DFT results

LDA on r²SCAN+rVV10 geometries gives a free-standing (001) slab of antipolar orthorhombic (Pbca) ZrO2 with 6 cation layers (bare slab with 1 Sr replacing Zr in the second cation layer and 1 oxygen vacancy per 53 Å² in-plane cell, indices in the 10.1 × 5.3 × 5.1 Å basis) (remark: not checked against measurements; includes a lasting rearrangement of the host) an E_sol (from rock-salt SrO, releasing m-ZrO2) of -0.345 eV per Sr and a Δ(E_vac,near − E_vac,far) on doping (faces near to and far from the dopants) of 1.81 eV.